First-principles data

Within RPBE on r2SCAN geometries, one impact of a neutral 6.8 eV Xe atom on bare Pt(111) (incident at 45° from the normal, on a line that passes 1.59 Å from Pt at the top and 1.69 Å from Pt at the top, slab at 0 K, at the moment of the greatest force on the projectile) (remark: not checked against measurements; one trajectory, not a mean) is found to have a potential energy U, with U = 0 for the slab at rest and the projectile infinitely far away of 3.22 eV. One impact of a neutral 35 eV Ar atom on Cl-Si(100)(2×1) with one Si-Cl bond on each dimer atom (incident along the normal, aimed at a point 0.1 Å from the highest atom, which is Cl, on a line that passes 0.10 Å from Cl 1.9 Å above the top and 0.67 Å from Si at the top, slab at 0 K, at the moment of the greatest force on the projectile) was studied in r2SCAN (remark: not checked against measurements; one trajectory, not a mean), where its potential energy U, with U = 0 for the slab at rest and the projectile infinitely far away equals 18.80 eV.